According to EAM (force field), Ni2Mo3W3 (space group P4mm) (+4.5% shear, axes [001] and [110]) has an energy relative to the unstrained structure of 7.188 meV/atom and a shear stress of 3.256 GPa.
According to rev-vdW-DF2, Bi2Sb2STe5 (space group P2/m) ((001) in-plane biaxial strain of +0.5%) has an energy relative to the unstrained structure of 0.328 meV/atom and a mean in-plane stress σ∥ (positive = tensile) of 0.328 GPa.
At the PBEsol level, Cd5ZnSSe5 (space group P3m1) (-3% biaxial strain in the (0001) plane) (remark: doubtful: two programs disagree under PBEsol) shows an energy relative to the unstrained structure of 13.51 meV/atom.
According to EAM (force field), Cu5Pt4Co3 (space group P3m1) (uniaxial [11-20] strain of +1.5%, laterally clamped) has an energy relative to the unstrained structure of 1.988 meV/atom and an applied uniaxial stress (σ > 0 for tension) of 3.267 GPa.